Calculated properties

Compound  System  Theory  Remark  Result
h-boron nitride  interstitial H atom neighboring C substituting for B, at the measured lattice, charge +1, spin 1/2, about C3v symmetry, nucleus: N with 1 C at 1.43 Å and 2 B at 1.47 Å, 2.03 Å from the atom with the most spin, mean of 3 alike  HSE06  this charge is never the stable one  site-projected net spin of p character (PAW sphere) 0.111 electrons
Al(CH2CHCH2)Cl2 adsorbed on Al-terminated NiAl(100)  -  detailed balance with unit sticking on r2SCAN+rVV10//rev-vdW-DF2  the same calculation in rev-vdW-DF2 missed its lab check on binding energies  common logarithm of the desorption rate coefficient k_des in s⁻¹ at 200 °C -18.4; common logarithm of the desorption rate coefficient k_des in s⁻¹ at 300 °C -11.8; common logarithm of the desorption rate coefficient k_des in s⁻¹ at 400 °C -7.2
a Si dangling bond (backed by three N) with P in place of the Si near the interface of SiO2 on Si3N4 (model 2)  2.3 Å into the amorphous Si3N4 from interface 1  HISS  one site in one model; the defect moves or rebonds away from this site; its depth differs with its charge; the same calculation in HSE06 missed its lab check  thermodynamic transition level ε(0/-2) relative to the valence band maximum of amorphous Si3N4 3.77 eV
amorphous InZnO_x (In/Zn = 5/1)  In atom (bonded to 5 O at 2.07 to 2.26 Å), defect-free, quenched sample 3  HSE06 on r2SCAN geometries  such values missed their lab check, which had only other elements; a learned potential made the glass  ¹¹⁵In NQCC (C_Q) 196 MHz
clean InP(110)  reaction ZnEt2 → ZnEt* + Et* (dissociative adsorption), 1.47 nm² cell  transition-state theory on ωB97M-V//r2SCAN+rVV10  r2SCAN+rVV10 missed its lab check on barriers  log10(k/s⁻¹) from the adsorbed state at 100 °C 8.2; log10(k/s⁻¹) from the adsorbed state at 200 °C 9.0; log10(k/s⁻¹) from the adsorbed state at 300 °C 9.5; log10(k/s⁻¹) from the adsorbed state at 400 °C 9.9
clean NiSi(010) surface (indexed in Pnma with b as the shortest axis)  surface Ni atom (bonded to 5 Si, and to B of the adsorbate; 0.1 Å below the adsorbate-free surface's top heavy atom) beside intact adsorbed BH3, coverage 0.89 per nm²  PBEsol ΔSCF on r2SCAN+rVV10 geometries  its lab check passed, but had no case like this; the thin slab distorts; the surface is metastable, as it has a lower form; its calibration, in a metal, may not carry over  binding energy of the Ni 2p3/2 photoemission line (zero at the Fermi level, calibrated using one measured line) 853.09 eV
Pd adsorbed on free-standing monolayer 1T-PtS2  -  dielectric-dependent range-separated hybrid r2SCAN  -  q at EF = E_VBM + Eg/2 0.00 e; maximum stable defect charge q_max 1 e; lower limit of the stable charge-state range -1 e
amorphous In-Ga-Zn oxide (In:Ga:Zn = 3:1:1)  In atom (bonded to 6 O; 3.73 Å from the defect) at an O vacancy holding two H (charge +2; as one H on metal and a hydroxyl; the missing O was bonded to 4 In; nearest metals In at 2.1 Å, In at 2.5 Å, In at 2.6 Å, In at 3.1 Å and In at 3.7 Å)  HSE06 on r2SCAN geometries  such values missed their lab check, which had only other elements; a learned potential made the glass  ¹¹⁵In NQCC (C_Q) -196 MHz
the aqueous cleavage of the Al-O bond of [Al(OH)3-OSi(OH)3]⁻ (a cluster model of a silicate of Al) by HF2⁻  3 further explicit waters, etchant at 1 mol/L, an alternative to the lowest path found, a path on which the metal first binds the new group  r2SCAN-D4/SMD//B3LYP-D4  this method missed its lab check; continuum solvation is poor at so high a charge; the metal has fewer neighbors than in many solids, so may react far more easily than its film; the metal may hold too few waters; ωB97M-V's barriers on metals are below measured ones; forms with a further bridge, which can be much lower, were left out  Gibbs energy of activation at 25 °C taken as the largest increase from the reactants or any preceding minimum 42.6 kJ mol⁻¹
wz-GaN:Zn,Sn with 12.5% Zn and 12.5% Sn as percentages of all cation sites  stress-free, one quasi-random Ga36Zn6Sn6N48 cell, lowest unconstrained path found for polarization reversal in 48 formula units  r²SCAN  not checked against measurements  transition-state energy for polarization switching, relative to the initial polar state 101.8 meV per formula unit
a-InGaZnO (In:Ga:Zn = 10:1:1)  O atom (bonded to 3 In and 1 Ga; 3.60 Å from the defect) at an O vacancy holding one H (charge +1; as H on metal; the missing O was bonded to 2 Ga and 1 Zn; nearest metals Ga at 1.8 Å, Zn at 1.9 Å, Ga at 2.8 Å, Ga at 3.2 Å and In at 3.5 Å)  HSE06 on r2SCAN geometries  such values missed their lab check; a learned potential made the glass  oxygen-17 quadrupolar coupling C_Q -2.74 MHz
α-cristobalite SiO2(101) with 4.9 single silanols per nm²  surface O atom (bonded to Si, and to Si of the adsorbate; 0.1 Å above the adsorbate-free surface's top heavy atom) beside the adsorbed product of the step O-SiH(NMe2)2* + H2O2 → O-Si(NMe2)2(OH)* + H2O (earlier: SiH(NMe2)3 binds at O-H and loses NMe2 as HNMe2), coverage 0.61 per nm²  HSE06 ΔSCF on r2SCAN+rVV10 geometries  its lab check passed, but had no case like this; the product may have lower forms  O 1s BE (vs. E_vac of the adsorbate-free surface, one-point calibration to experiment) 537.83 eV; O 1s core-level shift with respect to the substrate line -0.12 eV
gas-phase reaction Ir(hfac)(CO)2 + HI → IrH(hfac)I(CO)2  hfac: hexafluoroacetylacetonate  ωB97X-D3(BJ)  the path may end in a higher isomer of the product  ΔS_rxn at 298 K and 1 bar -160.3 J/(mol K); ΣZPE(products) − ΣZPE(reactants) 12.2 kJ mol⁻¹
gaseous La(NMe2)2(OH)  name: bis(dimethylamido)(hydroxo)lanthanum  r2SCAN-D4//ωB97X-D3(BJ)  not checked against measurements  vertical ionisation energy (VIE) 6.62 eV; AIE 6.25 eV; vertical EA 0.30 eV; adiabatic electron affinity 0.44 eV; anion vertical electron detachment energy (VEDE) 0.51 eV
the reaction SiH4* → SiH3* + H* on Ru(0001) precovered with 6.9 Cl per nm²  1.02 nm² cell  optB88-vdW//rev-vdW-DF2  not checked against measurements; it may split as it lands  surface reaction energy ΔE, each adsorbate in its own cell -0.19 eV
gaseous Ni(OH)2  name: dihydroxonickel  G0W0@ωB97X-D3(BJ)//ωB97X-D3(BJ)  not checked against measurements  EB of occupied level 1 (numbered from the HOMO, degenerate levels grouped) 10.8 eV; EB of occupied level 2 (numbered from the HOMO, degenerate levels grouped) 11.2 eV; EB of occupied level 3 (numbered from the HOMO, degenerate levels grouped) 11.2 eV; EB of occupied level 4 (numbered from the HOMO, degenerate levels grouped) 11.2 eV; EB of occupied level 5 (numbered from the HOMO, degenerate levels grouped) 11.6 eV; EB of occupied level 6 (numbered from the HOMO, degenerate levels grouped) 11.6 eV